According to DFT-r2SCAN, KBa3Sr4Ir4Ta4O24 in P-43m (species: Ir, start: crystal) has a maximum weight loss as Ir of 28.7 %.